S GB diffusion in fcc Cu (along the Σ7 (321)[-111] symmetric tilt GB) | GGA-PBEsol (remark: the same calculation in r2SCAN missed its lab check; may depend on the cell's width) | migration barrier of the S interstitial or interstitialcy (along [-111]): 0.94 eV | migration barrier of the S interstitial or interstitialcy (along [1-45]): 0.94 eV